Simulation summary

ZrGeSi2O8 (P3m1) | DFT-r2SCAN | volume per atom: 21 Å3/atom
K2Au2Zr2PN3 (Fmm2) | PET-OMAD-S (machine-learned potential) | volume per atom: 24 Å3/atom